{"formula": "gas-phase reaction HfCl4 + SiH(OSiH3)3 → HfHCl3 + SiCl(OSiH3)3", "case": "second reactant: a molecular model of a hydride; surface modeled: silica", "xc": "PBE0-D3(BJ)//ωB97X-D3(BJ)", "remark": "not checked against measurements; the saddle lies below the separated products; another of the model's groups binds in the highest saddle, which may lie too low", "activation enthalpy at 298 K (from separated reactants, singlet path) [kJ/mol]": 51.6}
{"formula": "gas-phase reaction Al(CH3CH(CH2)CH3)2(EtCp) → Al(CH3CH(CH2)CH3)(EtCp)(CH3) + CH3CHCH2", "xc": "r²SCAN-D4//PBE0-D3(BJ)", "remark": "the same calculation in ωB97M-V missed its lab check on main-group barriers; a bond opens before this saddle, over an unknown barrier", "activation enthalpy at 298 K (one step) [kJ/mol]": 158.7}
{"formula": "the gas-phase silylation SiH(CH3)3 + Si2H6 → CH3Si(CH3)2SiH3 + SiH4", "xc": "PBE0-D3(BJ)//ωB97X-D3(BJ)", "remark": "not checked against measurements", "activation enthalpy at 298 K (from separated reactants, singlet path) [kJ/mol]": 242.9}
{"formula": "homogeneous gas-phase protolytic reaction between SiH2Cl2 and CH3CH(CH3)OH producing SiH2ClOCH(CH3)2 and HCl", "xc": "PBE0-D3(BJ)//ωB97X-D3(BJ)", "remark": "the same calculation in ωB97M-V missed its lab check on activation energies", "activation enthalpy at 298 K (from separated reactants, singlet path) [kJ/mol]": 21.0}
{"formula": "the gas-phase insertion SiF4 + SiH2 → SiH2FSiF3", "xc": "r²SCAN-D4//ωB97X-D3(BJ)", "remark": "the same calculation in ωB97M-V missed its lab check on activation energies", "activation enthalpy at 298 K (from separated reactants, singlet path) [kJ/mol]": -6.8}
{"formula": "the gas-phase reaction Te(NMe2)2 + H2O → Te(NMe2)(OH) + HNMe2", "xc": "PBE0-D3(BJ)", "remark": "not checked against measurements; the barrier from the reactants' complex may be much higher", "activation enthalpy at 298 K (one step, from separated reactants) [kJ/mol]": 26.4, "activation entropy at 298 K and 1 bar (one step, from separated reactants) [J/(mol K)]": -149}
{"formula": "gas-phase reaction SbH2(nPr) → SbH + C3H8", "xc": "ωB97M(2)//PBE0-D3(BJ)", "remark": "not checked against measurements; the products need a change of spin", "activation enthalpy at 298 K (one step) [kJ/mol]": 180.6}
{"formula": "the gas-phase reaction Ge(NEtMe)4 + H2O → Ge(NEtMe)3(OH) + HNEtMe", "xc": "r²SCAN-D4//PBE0-D3(BJ)", "remark": "not checked against measurements; the barrier from the reactants' complex may be much higher", "activation enthalpy at 298 K (one step, from separated reactants) [kJ/mol]": 57.9}
{"formula": "protolysis reaction TiCl4(g) + (CH3)2NNH2(g) → Ti(CH3N(CH3)NH)Cl3(g) + HCl(g)", "xc": "PBE0-D3(BJ)//ωB97X-D3(BJ)", "remark": "the same calculation in ωB97M-V missed its lab check on activation energies", "activation enthalpy at 298 K (from separated reactants, singlet path) [kJ/mol]": 0.7}
{"formula": "homogeneous gas reaction SiCl4 + SiCl2 → Si2Cl6 (bond insertion)", "xc": "r²SCAN-D4//ωB97X-D3(BJ)", "remark": "the same calculation in ωB97M-V missed its lab check on activation energies", "activation enthalpy at 298 K (from separated reactants, singlet path) [kJ/mol]": 34.8}
{"formula": "gas-phase reaction B(OMe)3 + HF → BF(OMe)2 + MeOH", "xc": "r²SCAN-D4//PBE0-D3(BJ)", "remark": "not checked against measurements; the barrier from the reactants' complex may be much higher", "activation enthalpy at 298 K (one step, from separated reactants) [kJ/mol]": 56.6}
{"formula": "the gas-phase ligand exchange TiF4 + SiH2Cl2 → TiHF3 + SiHCl2F", "xc": "CCSD(T)//ωB97X-D3(BJ)", "remark": "not checked against measurements; its basis overbinds saddles with such heavy atoms, so the barrier is probably too low", "activation enthalpy at 298 K (from separated reactants, singlet path) [kJ/mol]": 88.1}
{"formula": "gas-phase reaction cyclo[CH(CH2CH3)CH2CH2CH2CH2CH2] → cyclo[C(CH2CH3)CH2CH2CH2CH2CH] + H2", "xc": "PBE0-D3(BJ)//ωB97M-V", "remark": "the same calculation in ωB97M-V missed its lab check on main-group barriers", "activation enthalpy at 298 K (one step) [kJ/mol]": 425.4}
{"formula": "gas-phase reaction H2O + cyclo[NHSiH2NHSiH2] → NH2SiH2NHSiH2OH", "case": "second reactant: a molecular model of a silazane ring of two Si; surface modeled: silicon nitride", "xc": "PW6B95-D3(BJ)//ωB97X-D3(BJ)", "remark": "not checked against measurements; a structure keeps a stray imaginary mode", "activation enthalpy at 298 K (from separated reactants, singlet path) [kJ/mol]": 52.3}
{"formula": "gas-phase reaction S(NEtMe)2 → S(NHMe)(NEtMe) + C2H4", "xc": "ωB97M(2)//PBE0-D3(BJ)", "remark": "not checked against measurements", "activation enthalpy at 298 K (one step) [kJ/mol]": 283.2}
{"formula": "the gas-phase oxidative addition Rh(C2H4)(acac) + H2O → RhH(C2H4)(acac)(OH)", "case": "acac: acetylacetonate", "xc": "PW6B95-D3(BJ)//ωB97X-D3(BJ)", "remark": "the same calculation in ωB97M-V missed its lab check on activation energies", "activation enthalpy at 298 K (from separated reactants, singlet path) [kJ/mol]": 15.9}